Calculated properties

formula & space group & functional & result \\
\hline
GaB3SbN3 & R3m & PET-OMat-S (machine-learned potential) & shear modulus (Hill average) 36.46 GPa; Young's modulus (Hill average) 94.14 GPa; elastic constant C11 265.3 GPa; elastic constant C12 71.46 GPa; elastic constant C13 46.61 GPa; elastic constant C33 49.14 GPa \\
Ni$_2$Ag$_3$Cu$_2$Ga & Pmmm, orthorhombic & PET-OMat-S (machine-learned potential) & lowest optical phonon at the zone centre (negative if imaginary) 80.60 cm⁻¹ \\